DFT results

In-Ga-Zn oxide (amorphous, 10:1:1 metal atomic ratio), O atom (bonded to 3 In at 2.02 to 2.13 Å), defect-free, quenched sample 2 | r²SCAN with semicore states (remark: such values missed their lab check; a learned potential made the glass) | electric quadrupole coupling constant C_Q of the O-17 nucleus: 4.55 MHz
the gas-phase dissociative electron attachment e⁻ + ZnCl(OtBu) → ZnCl⁻ + OtBu | B2GP-PLYP-D3(BJ)//ωB97X-D3(BJ) (remark: not checked against measurements) | thermochemical threshold at 0 K: 1.60 eV
pair of neutral Te and I atoms in vacuum, lowest electronic state found, classical scattering by the repulsive part of the potential, by centre-of-mass energy | scalar-relativistic LDA (remark: not checked against measurements) | transport cross-section σ_tr at E = 100 eV: 6.05 Å² | transport cross-section σ_tr at E = 300 eV: 3.82 Å² | transport cross-section σ_tr at E = 1000 eV: 2.15 Å² | transport cross-section σ_tr at E = 3000 eV: 1.14 Å²
the reaction Ru(C6H6)(chd)* → Ru(chd)* + C6H6* on Ru(0001) precovered with 1.3 chd per nm², 1.59 nm² cell, chd: 1,3-cyclohexadiene | harmonic transition-state theory on rev-vdW-DF2 (remark: this method missed its lab check on clean surfaces' barriers; the search may have missed a lower arrangement of the layer; the path may rise further; any barrier to entering the layer is left out; only an estimate, as no saddle converged; may be too fast, as any rise to the separated fragments isn't counted) | log10(reaction probability per collision from the gas) at 300 °C, site blocking by the layer ignored: -1.7
Co (Fm-3m), free-standing 0.48 nm diameter [100] nanowire, 6 atoms per repeat | RPBE on rescaled PBEsol geometries (remark: this method missed its lab check on elements' work functions) | work function: 3.79 eV
OSG network (SiCOH) of composition Si₃₀C₁₀O₅₅H₃₀ with a third as many CH3 groups as silicon atoms, one CO molecule, at one cell's bottleneck, in a ring of 11 Si and 11 O atoms, centred 1.73 Å from the nearest atom of the undisturbed glass, closest contact O to H 2.29 Å | rev-vdW-DF2 on r²SCAN+rVV10 geometries (remark: not checked against measurements; the glass is a bond-switching model) | activation energy of permeability (peak of the lowest-barrier path across the glass, gas-phase reference): 0.59 eV | migration barrier from the lowest-energy site to the highest saddle point on the most favorable path through the glass: 0.87 eV
vacuum-separated ZrO₂ (100) slab containing 6 cation planes and constructed from the non-centrosymmetric orthorhombic structure (space group Pca2_1), polar axis c, with 1 × (O replaced by 2 Cl) on each face per 26 Å² cell | r²SCAN+rVV10 (remark: not checked against measurements; the k-mesh can miss a band edge) | mean electron affinity χ of the two faces, referenced to the bulk conduction band minimum: 4.16 eV
palladium silicide (Pd₂Si) (P6̄2m), Si antisite on the Pd site, the 3f Pd site | RPBE + dilute-defect thermodynamics (remark: not checked against measurements; the crystal distorts easily, so it may depend on the cell; may depend on the cell's size) | E_f,eff (low T, stoichiometric composition): 2.16 eV
InGaZnO₄ (amorphous, 6.9 surface OH per nm²), In atom (in C2H7InNO; bonded to O and N, and to 2 O of the surface) of the adsorbed product of the step O-In(NMe2)2* + H2O → O-In(NMe2)(OH)* + HNMe2 (earlier: In(NMe2)3 monomer binds at O-H and loses NMe2 as HNMe2), coverage 0.86 per nm² | r²SCAN ΔSCF on r²SCAN+rVV10 geometries (remark: its lab check passed, but had no case like this; one small patch, and a learned potential made the glass; the surface is metastable, as it has a lower form; the product may have lower forms) | ΔBE(In 3d5/2) vs. the substrate peak: 0.92 eV | initial-state term of ΔE_B(In 3d5/2) relative to the substrate line: 0.62 eV | final-state relaxation term in BE(In 3d5/2) − BE(substrate In 3d5/2): 0.30 eV
SiO₂/Si(001), Si atom (bonded to 3 O at 1.64 to 1.66 Å and 1 Si at 2.32 Å; 1.4 Å from the defect's centre; 4.1 Å into the amorphous SiO2 from the interface) at an O vacancy (charge 0; 5.3 Å into the amorphous SiO2 from the interface) in a stack | PBEsol ΔSCF on HSE06 geometries (remark: atoms' shifts narrowly missed their lab check; one small model of the interface; the frozen core made Si's shifts 12% too large in test molecules; includes this model's interface dipole) | Si 2p binding energy minus its mean over interior atoms of the silicon without the defect: 3.09 eV | Si 2p ΔBE (initial-state part, ref. mean BE inside the Si without the defect): 1.16 eV | final-state relaxation part of the Si 2p chemical shift vs. the average line inside defect-free silicon: 1.93 eV
In2O3 (Ia-3) with H on 2.08% of the O sites (9.5×10²⁰ cm⁻³), periodic array of neutral dopants, at the undoped r2SCAN lattice | DFT (r2SCAN) (remark: the same calculation in HSE06 missed its lab check) | SOC-induced change in the optical effective mass (undoped host, rigid-band approximation, same electron concentration): 0.0 %
bare TiN(100) surface, etch step *Ti + *NH2 + HBr(g) → *Ti-Br + NH3(g) (HBr turning NH2 into NH3; once the site has reacted with 2 HBr), 1.16 nm² cell | rev-vdW-DF2//r²SCAN+rVV10 (remark: not checked against measurements) | ΔE_rxn (separated reactants → separated products): -1.29 eV | best-site net reaction energy including product desorption, relative to the separated reactants: -1.36 eV | reaction energy from the separated reactants to the adsorbed products, before desorption: -2.21 eV | E_des of the gaseous product: 0.92 eV
S substituting for Si at the coincidence interface of Pnma NiSi(010) with two sheets of graphene, most stable site, one solute atom per 1.13 nm², matched at 4:21 surface cells, rotated by 12.6°, graphene strained by 2.4% and 1% | r²SCAN+rVV10 (remark: an idealized interface, with no sites tried inside the graphene) | distance from the S solute to the nearest Ni atom: 2.17 Å | distance from the S solute to the nearest Si atom: 2.89 Å | QTAIM charge of the S solute: -0.61 e | Voronoi cell volume of the S solute: 19.3 Å3
pair of neutral Sc and Sr atoms in vacuum, lowest electronic state found, spin-unrestricted | scalar-relativistic Hartree-Fock (remark: unlike r2SCAN's) | net number of unpaired electrons at 0.35 Å: 3 | net number of unpaired electrons at 1 Å: 5 | net number of unpaired electrons at 2 Å: 1 | net number of unpaired electrons at 2.2 Å: 1 | net number of unpaired electrons at 2.4 Å: 1
copper (Cu) (Fm3̄m), W_Cu at the unstable stacking fault along the 1/6[112̄] slip path on (111) | DFT (r2SCAN) | Q_Bader(W), site nearest the fault plane: 0.58 e | nearest-neighbour distance of W at the site closest to the fault plane: 2.521 Å | Bader charge on W in the bulk-like region far from the fault: 0.58 e | nearest-neighbor distance of W far from the fault: 2.565 Å | ΔV_rel at a site remote from the fault plane: 5.8 Å3
amorphous HfO2 with 6.7 OH per nm², methoxo(methyl)bis(methylcyclopentadienyl)hafnium adsorbed on a full inhibitor layer of trimethoxy(propyl)silane (bound by Si(nPr)(OMe)3 + H* → SiC5H13O2* + CH4O; 2.5 per nm²), less one molecule per cell,, 1.19 nm² cell | transition-state theory on ωB97M-V//r²SCAN+rVV10 (remark: not checked against measurements; one patch of a glass that a learned potential made; with estimated vibrations) | Arrhenius activation energy of molecular desorption at 250 °C: 1.16 eV | base-10 logarithm of the rate constant for desorption of the intact molecule in s⁻¹ at 150 °C: 4.9 | base-10 logarithm of the rate constant for desorption of the intact molecule in s⁻¹ at 250 °C: 7.6 | base-10 logarithm of the rate constant for desorption of the intact molecule in s⁻¹ at 350 °C: 9.4
Si-substituted In₂O₃ (Ia-3, 6.25% of the In sublattice, dopant concentration 1.9×10²¹ cm⁻³), periodic array of neutral dopants, site beside 6 O, at the undoped r2SCAN lattice, site symmetry -3, no spin-orbit coupling | DFT (r2SCAN) (remark: not checked against measurements; another form is close in energy, and other methods may prefer it) | E_F relative to the CB edge: 1.676 eV
free-standing monolayer 1H-MoS₂ with a 21.8°, Mo-Mo-bonded 5-7 tilt boundary and one adsorbed K atom, at the transition state for passing through | r²SCAN+rVV10 | E_def(sheet): 2.45 eV
aqueous Si(OH)₃-H + OH⁻ reaction (Si-H bond broken), 3 further explicit waters, etchant at 1 mol/L, associative path | ωB97M-V/SMD//B3LYP-D4 (remark: this method missed its lab check) | ΔG of the product complex vs. separated reactants (25 °C): -96.3 kJ mol⁻¹
fragmentation of adsorbed Al(N(CH₃)₂)3 into surface-bound Al(N(CH₃)₂)2 and N(CH₃)₂ species on the (110) face of RhAl terminated by aluminum and rhodium | rev-vdW-DF2 (remark: this method missed its lab check) | activation barrier relative to the adsorbed reactant: 0.59 eV | saddle-point energy with respect to the gaseous reactant: -2.10 eV
ordered Hf₀.₅Zr₀.₅O₂ (Pc), Cr at an interstitial site, an ordered alloy, in the lowest form on its migration path | DFT (PBEsol) (remark: a rival form or path lies close; the supercell may bias an open shell's anisotropy; not checked against measurements) | minimum eigenvalue of the elastic dipole tensor P(q = +3), electron chemical potential at the VBM (positive for a defect that expands the host): 13.8 eV | median eigenvalue of P_ij for q = +3 and E_F = E_v (positive = lattice expansion): 16.7 eV | P_max(q = +3, E_F = E_VBM), largest eigenvalue of the elastic dipole tensor (positive = expansion): 35.5 eV
Mo(110), with half a layer of O in threefold hollows (2×1), C atom (bonded to 3 H and S) of intact adsorbed MeSO3H, coverage 0.89 per nm² | r²SCAN ΔSCF on r²SCAN+rVV10 geometries (remark: its lab check passed, but had no case like this; at best metastable, as a reacted form is lower) | carbon 1s electron binding energy below the Fermi level after calibration against a single experimental peak: 285.79 eV
rutile tin dioxide (P4₂/mnm), Pt at an interstitial site | DFT (r2SCAN) | Bader charge of the Pt atom in charge state +4: 1.48 e | Bader charge of the Pt atom in charge state +3: 1.11 e | Bader charge of the Pt atom in charge state +2: 0.73 e
c-boron nitride, Mg dopant on a B site, charge +1, 2 unpaired electrons, no free-carrier scattering, 1e20 defects/cm³ | r²SCAN + T-matrix and Boltzmann transport (remark: this method missed its lab check on dopants that give free carriers; the defect's scattering is probably a little low; leaves out scattering by the defect's spin or reorientation; rough, as its spin state depends on the k-points; sensitive to a small gap between the defect's levels) | LTC at 300 K with a 20 nm boundary MFP: 54.1 W/(m·K) | LTC at 300 K with a 100 nm boundary MFP: 126 W/(m·K) | LTC at 300 K with a 1000 nm boundary MFP: 219 W/(m·K)